Calculated properties

PBE+D4 predicts that a two-dimensional (2D) nanosheet of As2 Se1 Te2 has an E_vac − E_CBM of 3.92 eV.